formula, case, functional, remark, In 1s XPS binding energy shift (initial-state approximation) referenced to the mean of all In sites in the defect-free film [eV], "ΔEB(In 1s, initial state) with respect to the same site in the defect-free cell [eV]"
amorphous In-Zn oxide (In:Zn = 5:1), "In atom (neighbours O at 2.10, 2.15, 2.20 and 2.20 Å; H at 1.82 Å; nearest metal Zn at 3.28 Å; 1.82 Å from the defect) at an O vacancy holding two H (charge 0; as two H on metals; the missing O was bonded to 3 In; nearest metals In at 1.8 Å, In at 2.3 Å, In at 2.4 Å, In at 3.1 Å and In at 3.3 Å)", r2SCAN, not checked against measurements; a learned potential made the glass; with the core hole its sign may differ, 0.59, 0.34
amorphous In-Ga oxide (In:Ga = 1:2), "In atom (bonded to 6 O; to 5 O without the defect; 3.02 Å from the defect) at an O vacancy with two H 3.5 and 4.1 Å away (charge 0; as two H on metals; the missing O was bonded to 1 In and 2 Ga; the metals nearest to the vacant site are Ga at 2.0 Å, In at 2.0 Å, Ga at 2.3 Å, In at 3.0 Å and In at 3.5 Å)", r2SCAN, not checked against measurements; a learned potential made the glass; with the core hole its sign may differ, -0.13, -0.21